Simulation summary

[r2SCAN meta-GGA] wurtzite BeO (P63mc), B on O's site, charge -3: nearest-neighbor B–Be distance (2 Be atoms) = 1.70 Å, k_stretch(B–Be) for the 2 nearest Be atoms = 13.4 eV/Å², B–Be distance (3rd nearest Be atom) = 1.74 Å, spring constant for stretching between boron and the 3rd closest beryllium atom = 11.8 eV/Å², 4th shortest B–Be interatomic distance = 1.74 Å, spring constant along the line from boron to the 4th closest beryllium atom = 10.5 eV/Å²